DFT results

1. reaction CH* → C* + H* on Al-terminated θ-CuAl2(001): rev-vdW-DF2 (remark: this method missed its lab check) forward activation barrier from the adsorbed reactant 2.21 eV
2. bare tungsten(110), reaction C2H5S* → C2H5* + S* at a full inhibitor layer of ethanethiol (bound by EtSH → C2H5S* + ½ H2; 6.1 per nm²), 1.48 nm² periodic slab model: RPBE//r²SCAN+rVV10 (remark: r2SCAN+rVV10 missed its lab check on layers' densities and losses; other bonds change too) activation barrier 0.83 eV
3. amorphous Ga-Zn mixed oxide with a molar Ga-to-Zn ratio of 2:1, Ga atom (neighbours O at 1.79, 1.83, 1.84 and 1.91 Å; nearest metal Ga at 2.68 Å; 4.39 Å from the defect) at an O vacancy (charge +1; the missing O was bonded to 3 Ga; nearest metals Ga at 1.7 Å, Ga at 2.4 Å, Zn at 3.3 Å, Zn at 3.4 Å and Ga at 3.5 Å): r²SCAN (remark: not checked against measurements; a learned potential made the glass; this method's Ga and In couplings were 30 to 70% too small in two measured radicals; the isotropic part lacks core polarization; this form is never the stable one in HSE06) ⁶⁹Ga isotropic hyperfine coupling constant 78.5 MHz, smallest-magnitude ⁶⁹Ga A-tensor principal value 75.7 MHz, principal ⁶⁹Ga HFCC (middle in magnitude) 75.8 MHz, gallium-69 principal hyperfine parameter A of largest magnitude 84.0 MHz
4. gas-phase dissociative electron attachment e⁻ + TaCl4(OMe) → TaCl4 + OCH3⁻: B2GP-PLYP-D3(BJ)//ωB97X-D3(BJ) (remark: not checked against measurements) thermochemical threshold Eth(0 K) 2.75 eV
5. gaseous AuI, name: gold monoiodide: ωB97X-D3(BJ) Au–I interatomic distance 2.491 Å
6. a-Ga2O3, Ga atom (with a share of the trapped electrons; neighbours O at 1.88, 1.96 and 2.02 Å; nearest metal Ga at 2.51 Å; 1.89 Å from the defect) at an O vacancy (charge 0; the missing O was bonded to 3 Ga; nearest metals Ga at 1.2 Å, Ga at 1.9 Å, Ga at 2.5 Å, Ga at 3.3 Å and Ga at 3.4 Å): r²SCAN (remark: a learned potential made the glass; includes a lasting rearrangement of the glass) number of s electrons gained within the atom's sphere on introducing the defect 0.14
7. third intermediate in the aqueous cleavage of the Si-N bond of Si(NH2)3-NHSiH3 (a cluster model of silicon nitride) by water (helped by H3PO4), 3 further explicit waters, etchant at 1 mol/L, associative path; at this point: adduct: B3LYP-D4/C-PCM Si–N_LG distance (LG: leaving group) 1.729 Å, new-bond length d(Si–O) 1.665 Å, angle between the newly formed bond and the leaving-group bond 119 degrees
8. clean (110) surface of molybdenum, C atom (bonded to 3 H and N; one of 8 alike) of intact adsorbed Hf(NMe2)4, adsorbate coverage of 0.89 per nm²: r²SCAN ΔSCF on r²SCAN+rVV10 geometries (remark: not checked against measurements; the hole is probably overscreened in this small cell; a charge-transfer final state, so the main line may lie higher) C 1s XPS chemical shift vs. C bonded to 3 H and N in tetrakis(dimethylamido)hafnium vapor with the work function of the adsorbate-free surface added 0.24 eV, final-state (screening) part of the C 1s shift (relative to C bonded to 3 H and N in gaseous Hf(NMe2)4, after adding the adsorbate-free surface's work function) -1.52 eV
9. alpha-quartz SiO2 (P3221), interstitial O, net spin 1 μB at charge -1 and 0 μB at charge -2, in a metastable form at charge -1: r²SCAN + one-dimensional multiphonon theory with HSE06 coupling (remark: from an extrapolated curve; other routes probably dominate; such values missed their lab check badly, and real capture can be far faster) direct multiphonon hole capture cross-section at 300 K, charge state -2 2e-20 cm²
10. Sr3Ti2O7:La,Sc (RP structure, 2 La_Sr and 2 Sc_Ti per 2 f.u.), lowest-energy configuration in the search, zero-stress geometry, symmetry P-1: r²SCAN+rVV10 (remark: not checked against measurements) average Sc bond length 2.072 Å, d_min of Sc bonds 2.052 Å, CN_eff(Sc) 5.9, largest scandium shift from the ideal position 0.03 Å, largest oxygen shift from the ideal position 0.35 Å
11. N dopant at the O site of amorphous In-Ga-O with cation ratio In:Ga = 1:5, at an O site with original Ga–O bond lengths of 1.80, 1.85 and 1.95 Å: r²SCAN (remark: a learned potential made the glass; not checked against measurements, and a related check on crystals missed; the RPA puts such levels lower in energy; one site in one model) (-/+) CTL below the CBM 1.19 eV
12. β-Si3N4(0001) with mixed OH/NH termination (6.0 and 6.0 groups per nm², respectively), HfI4 adsorbed, 1.50 nm² periodic slab model: rev-vdW-DF2//r²SCAN+rVV10 (remark: not checked against measurements; includes a surface proton's move; the slab has a lower form) adsorption energy for molecular (undissociated) adsorption, negative if favorable -1.29 eV
13. [Sc(NH3)(OH)(H2O)4]²⁺ dissolved in water, octahedral, S = 0: B3LYP-D4/C-PCM with no outer waters max. harmonic vib. freq. 3888 cm^-1
14. GaP (F-43m, cubic), slip by 1/2[1-10] on the (111) plane, shuffle set, n = 2×10²⁰ cm⁻³: HSE06 on r²SCAN geometries (remark: not checked against measurements) γ_usf, relaxed parallel as well as perpendicular to the slip plane 1386 mJ/m²
15. the reaction AlClF2* → AlClF* + F* on Al-terminated γ-TiAl(110): harmonic transition-state theory on r²SCAN+rVV10//rev-vdW-DF2 (remark: the same calculation in rev-vdW-DF2 missed its lab check on barriers; the slab's lower magnetic state isn't used) 200 °C forward rate constant, log10(k/s⁻¹) 4.5, 300 °C forward rate constant, log10(k/s⁻¹) 6.0, 400 °C forward rate constant, log10(k/s⁻¹) 7.1, log₁₀(k_−1/s⁻¹), reverse step, per site with θ = 1 for each reacting adsorbate, T = 300 °C 10.4, log10 of the reaction probability per incident gas molecule at 300 °C 0.0
16. gaseous WF5(NH2), name: amidopentafluorotungsten: binary-encounter-Bethe (BEB) theory on Hartree-Fock orbitals with an ωB97M-V threshold (remark: not checked against measurements; Hartree-Fock's electronic state may differ from DFT's) total electron impact ionisation cross-section at 12 eV 0.0306 Å², total electron impact ionisation cross-section at 15 eV 0.257 Å², total electron impact ionisation cross-section at 20 eV 0.964 Å², total electron impact ionisation cross-section at 30 eV 3.99 Å², total electron impact ionisation cross-section at 50 eV 7.51 Å², total electron impact ionisation cross-section at 70 eV 9.09 Å²
17. the gas-phase dissociative ionization e⁻ + MnCpF → MnF⁺ + Cp + 2 e⁻: r²SCAN-D4//ωB97X-D3(BJ) (remark: not checked against measurements) thermochemical threshold Eth(0 K) 11.22 eV
18. bare RuAl(110), C atom (bonded to 3 H and C; one of 2 alike) of intact adsorbed tricarbonyl(2,3-dimethylbutadiene)ruthenium, coverage 1.00 per nm²: PBEsol ΔSCF on r²SCAN+rVV10 geometries (remark: its lab check passed, but had no case like this; at best metastable, as a reacted form is lower; the hole is probably overscreened in this small cell; a charge-transfer final state, so the main line may lie higher) BE(C 1s) relative to the Fermi edge with single-line experimental calibration 284.81 eV
19. amorphous InGaZnO4 (cooled at 3 K/ps), O atom (bonded to 1 In and 2 Ga; 2.08 Å from the defect) at interstitial H (charge -1; as a hydroxyl; nearest metals Ga at 2.4 Å, In at 2.7 Å, Ga at 2.7 Å, In at 2.9 Å and Ga at 3.2 Å): r²SCAN (remark: such values missed their lab check; a learned potential made the glass; it may ionize in a larger cell; metals trap two of the electrons, and in HSE06 such forms are almost never as stable as charge +1) C_Q(¹⁷O) 4.73 MHz, electric field gradient asymmetry parameter 0.47
20. Pca2₁ ZrO2 with 3.12% Sr on cation sites, compensated by vacancies on 1.56% of O sites, unstressed, one Zr31SrO63 SQS, uniform polarization inversion, polar → tetragonal → reversed polar: HSE06 on r²SCAN+rVV10 geometries calculated energy band gap (at the transition state) 5.3 eV
21. Cl_i defect in amorphous In-Zn oxide, cation ratio In:Zn = 1:5, site-averaged, EF at the CBM, relative to ½Cl2: HSE06 (relaxed in HSE06) (remark: a learned potential made the glass; not checked against measurements) energy required to form the defect in charge state -1 -0.75 eV
22. YPdSi (Pmmn, orthorhombic), r2SCAN-optimized geometry with lattice parameters a < c < b: LAK resistivity–mean free path product for transport along a, constant-λ approximation 17.3 ×10⁻¹⁶ Ω m², b-axis ρ₀λ figure of merit in the constant-mean-free-path approximation 28.6 ×10⁻¹⁶ Ω m², product of bulk resistivity and electron mean free path for current along c, with constant mean free path 42.8 ×10⁻¹⁶ Ω m², ρ×λ figure of merit (constant mean free path, from the isotropic average of the conductivity tensor) 25.9 ×10⁻¹⁶ Ω m²
23. aqueous equilibrium [Sc(H2O)7]³⁺ ⇌ [Sc(OH)(H2O)5]²⁺ + H2O + H⁺: r²SCAN-D4/SMD//B3LYP-D4 with no outer waters and a literature proton hydration energy (remark: the same calculation in ωB97M-V/SMD missed its lab check; the method's mean absolute error on like measurements is 4.0 log units) acid dissociation exponent at 25 °C -1.5
24. symmetric cleavage of gas-phase CF2ICF2I to give CF2I + CF2I, parent molecule: tetrafluoro-1,2-diiodoethane: CCSD(T)//ωB97X-D3(BJ) (remark: not checked against measurements) dissociation energy at 0 K 3.68 eV
25. Si0.5Ge0.5(100)-(2×1), with one F on each dimer atom, etch step (*Ge)2GeF2 + F2(g) → (*Ge)GeF3 + *GeF (F2 breaking the Ge-Ge back bond; once the site has reacted with 1 F2), 1.22 nm² cell: ωB97M-V//r²SCAN+rVV10 (remark: not checked against measurements; one random arrangement of the alloy) E_ads before reaction (negative = bound) -0.09 eV, reaction energy ΔEr from the isolated reactants to the product -6.15 eV, lowest reaction energy found among the sites, separated reactants to product -6.24 eV
26. wurtzite GaN alloyed with Mg and Nb at 8.33% and 4.17% of the cation sites, respectively, no applied stress, one SQS realization with cell contents Ga42Mg4Nb2N48: HSE (remark: not checked against measurements) vL along c at constant D 7.89 km/s
27. gaseous SbO(OH)2, name: dihydroxooxoantimony: ωB97M-V//ωB97X-D3(BJ) O 2p character of the excess-electron orbital in the relaxed anion 81 %, Sb 5p character of the excess-electron orbital in the relaxed anion 7 %, Sb 5s character of the excess-electron orbital in the relaxed anion 7 %, root-mean-square (RMS) radius of the orbital occupied by the extra electron in the geometry-optimized anion 1.6 Å
28. Sb adatom on a free-standing 1H-MoS2 monolayer with a nearest-neighbour S divacancy in the top layer: RPBE on r²SCAN+rVV10 geometries (remark: not checked against measurements) Eb(top→bottom) through the sheet, referenced to the landing site 6.06 eV, energy barrier for penetration through the sheet from below, measured from the landing site 3.79 eV
29. reaction 1/2 [RhCl(PF3)2]2(g) + 1/2 H2O(g) → Rh(s) + 2 PF3(g) + 1/4 O2(g) + HCl(g): optB88-vdW//rev-vdW-DF2 (remark: this method missed its lab check, putting depositions too far uphill) ΔEel for the reaction 2.32 eV, thermodynamic driving force as ΔG of reaction at 200 °C, each gas at 1 bar 0.42 eV, thermodynamic driving force as ΔG of reaction at 300 °C, each gas at 1 bar 0.08 eV, thermodynamic driving force as ΔG of reaction at 400 °C, each gas at 1 bar -0.26 eV
30. amorphous TiO2 with 4.1 OH/nm², H2 adsorbed on a full inhibitor layer of trimethoxy(propyl)silane (bound by Si(nPr)(OMe)3 + H* → SiC5H13O2* + CH4O; 2.0 per nm²), lateral cell area 1.46 nm², under 10 Pa of gas: transition-state theory on rev-vdW-DF2//r²SCAN+rVV10 (remark: r2SCAN+rVV10 missed its lab check on layers' densities and losses; one patch of a glass that a learned potential made) lg θeq for molecular adsorption at 250 °C, with no reactions considered -9.4
31. amorphous In-Ga-Zn oxide (In:Ga:Zn = 4:2:3), 24 Zn atoms, defect-free, quenched sample 3: r²SCAN (remark: not checked against measurements; a learned potential made the glass) mean initial-state ΔEB(Zn 1s) for the 19 sites with Zn–O coordination number 4 (zero at the mean of all Zn sites) -0.07 eV, mean initial-state ΔEB(Zn 1s) for the 3 sites with Zn–O coordination number 5 (zero at the mean of all Zn sites) 0.04 eV
32. an isolated pair of neutral B and Te atoms, lowest electronic state found: scalar-relativistic r²SCAN E_HOMO at R = 1.6 Å -6.48 eV, E_HOMO at R = 1.8 Å -6.92 eV